Compound; Symmetry; lab value; Theory; Bulk modulus B [GPa]
Zn2SiTe4; I-4; -; r²SCAN+rVV10; 40
Dy2CuS; Cmcm; -; r²SCAN; 88
Sr4InO5; I4; -; r²SCAN+rVV10; 94
In4SnSb2Se; I-42m; -; r²SCAN+rVV10; 44
erbium orthoborate; C2/c; -; r²SCAN; 188
Ag2SnTe2Se; Cmc21; -; r²SCAN+rVV10; 45
Na5WO4N; Cmc21; -; r²SCAN+rVV10; 67
Y3Sn; P42/n; -; r²SCAN; 56
GdSnTe; P4/nmm; -; r²SCAN; 56
Rb2Sn2O3; R-3m; -; r²SCAN+rVV10; 33
ZnInGeAs3; Cm; -; r²SCAN+rVV10; 67
phase II sodium sulphate; -; Na2SO4 (thenardite, Fddd): bulk modulus 43.4 GPa (single crystal, 298 K, adiabatic); r²SCAN+rVV10; 51